Within PET-MAD-S 1.6 (machine-learned potential), LaCu₂P₂ (P-3m1, trigonal) is found to have a mean atomic volume of 18.4 Å^3/atom.
ScPtNi₂ (P4/mmm, tetragonal) (at 10 GPa) was studied in MS-B86bl, where its mean atomic volume equals 13.0 Å^3/atom.